Mg₃AsBr₃ (space group Pm) by PBEsol => εs 6.7